[r²SCAN] Fe3Pt4Ni2 in C2/m: calculated E_gap = 0.00 eV
[r2SCAN+rVV10] orthorhombic intermetallic Fe₅Co₆Ga in Immm, orthorhombic, neutral Fe monovacancy (site 1 of 3), 24-atom cell, from the pure elements (remark: doubtful: it includes the strain energy of another functional's geometry): defect formation enthalpy ΔH_f = 3.38 eV
[r2SCAN+SOC] orthorhombic HfNb₂P (hafnium niobium phosphide) in Cmcm, orthorhombic: DOS within ~0.4 eV of E_F = 0.458 states/eV per atom
[GGA-PBEsol] rhombohedral InGa₆As₇ (indium gallium arsenide) in R3m, rhombohedral, neutral Ga monovacancy (site 1 of 6), 42-atom cell (remark: doubtful: it relaxed to a cell whose proportions differ from the given one's by over 8%): net spin magnetisation per cell = 0.556 Bohr magnetons, maximum spin magnetic moment on a single atom = 0.075 Bohr magnetons